r2SCAN meta-GGA predicts that Tl2Ba2O5 [Pnma] has a b-axis electron effective mass of 0.78 m0, a conduction-band effective mass along c of 1.2 m0 and an electron effective mass along a of 1.4 m0.
r2SCAN meta-GGA gives Sc8CuTe3 [No. 6] a theoretical band gap of 0.00 eV.
r2SCAN+U shifted to the HSE06 gap predicts that CaInUCl6 [P-31c] has a direct optical absorption onset E_onset at 1 μm⁻¹ of 3.09 eV, a theoretical E_onset − Eg of 0.03 eV, a direct optical absorption onset E_onset at 10 μm⁻¹ of 3.64 eV, a direct absorption coefficient at 589 nm of 0.00 per μm and an ideal solar cell efficiency η (thickness L = 0.5 μm, direct absorption) of 3.6 %.
HSE06 hybrid DFT gives Cu2HgSnTe3Se [No. 8] a theoretical band gap of 0.30 eV.